Computed values

When Hf2ZrTaGaSi (space group C2) is calculated with DFT-r2SCAN, the bulk modulus is 151 GPa.
We ran a fit to the RPA's screening (on r2SCAN's bands) on CuCd4O(OH)3Cl4 (space group P3m1) and found that its screening wavenumber is 1.33 Å⁻¹.
When the (041) facet of Zr3Co (space group Cmcm) is calculated with DFT-r2SCAN, the E_vac − E_F is 3.46 eV.
When Ge2S3F2 (space group C2221) is calculated with r2SCAN+rVV10, the net magnetic moment μ is 0.00 μ_B/atom.
We ran DFT-r2SCAN on Mg2MoCr3C2 (space group P63/mmc) and found that its bulk modulus is 100 GPa.
When Zr5Co2Pd13 (space group P4/m) is calculated with DFT-r2SCAN, the shear modulus G is 87 GPa and the E is 225 GPa.
When KNa3Cd2Bi2O (space group Immm) is calculated with r2SCAN+rVV10, the mass density is 5.78 g/cc, the cohesive energy E_c is 2.33 eV atom⁻¹ and the D(E_F) is 0.05 per eV per atom.
When Ba2FeCrO5 (space group P-6m2) is calculated with r2SCAN+U, the average volume per atom is 15.9 Å³ per atom.
When GeV4O8 (space group F-43m) (element: Li) is calculated with the filling of voids (a learned potential's choice of filling), the incorporated Li content x (atoms/f.u.) is 1.
We ran r2SCAN+U on LiFeSi2O6 (space group I-42d) and found that its mass density is 2.83 g/cc and its energy relative to competing phases is 85 meV per atom.
When the (311) facet of ZnAl2S4 (zinc thioaluminate) (space group Fd-3m) is calculated with DFT-r2SCAN, the surface energy is 0.69 J/m^2.
We ran DFT-r2SCAN on Zr3Mo2Co2Si2 (space group P4/nmm) and found that its mass density is 7.32 g/cc, its energy relative to competing phases is 112 meV per atom, its cohesive energy E_c is 5.72 eV atom⁻¹ and its D(E_F) is 0.62 per eV per atom.
When Be3PN (space group R3c) is calculated with DFT-r2SCAN, the net magnetic moment μ is 0.00 μ_B/atom.
When Y2GeTe4 (space group P1) is calculated with r2SCAN+rVV10, the average volume per atom is 32.5 Å³ per atom.
We ran DFT-r2SCAN on Ba2GdRuO5N (space group I4mm) (remark: the magnetic order is undecided) and found that its net magnetic moment μ is 0.00 μ_B/atom.
We ran DFT-r2SCAN on W3Ge2 (space group P4/mbm) and found that its formation energy from the elements is 0.48 eV atom⁻¹.